Computed values

Within r2SCAN's bands and phonons, by Fröhlich's formula, zinc-blende BeS [F-43m] is found to have a Fröhlich coupling α of the more strongly coupled carrier, with r2SCAN's phonons of 0.7. Within r2SCAN's bands and phonons, by Fröhlich's formula, CaPbSe2 [R-3m] is found to have a Fröhlich coupling α of the more strongly coupled carrier, with r2SCAN's phonons of 1.3.